{"formula": "quartz (silica)", "sg": "P3_221, no. 154", "case": "As-on-Si substitution adjacent to a B-on-Si substitution, charge -1, spin 1/2, about C1 symmetry, nucleus: As with 4 O at 1.75 to 1.89 Å, part of the defect and with the most spin", "xc": "HSE06", "remark": "this charge is never the stable one; the isotropic part lacks core polarization; in a test radical the isotropic part was over 25% off the all-electron value", "isotropic part of the ⁷⁵As hyperfine interaction [MHz]": 3697, "⁷⁵As anisotropic HFCC (A∥ − A_iso)/2 [MHz]": 82.3}
{"formula": "zinc-blende GaAs", "sg": "F-43m", "case": "vacancy of Ga, charge -2, spin 1/2, about C3v symmetry, nucleus: As with 3 Ga at 2.43 to 2.44 Å, 3.7 Å from the atom with the most spin, mean of 3 alike", "xc": "r2SCAN on HSE06 geometries", "remark": "sensitive to the k-mesh; the isotropic part lacks core polarization; in a test radical the isotropic part was over 25% off the all-electron value", "isotropic part of the ⁷⁵As hyperfine interaction [MHz]": 72.7, "⁷⁵As anisotropic HFCC (A∥ − A_iso)/2 [MHz]": 9.77}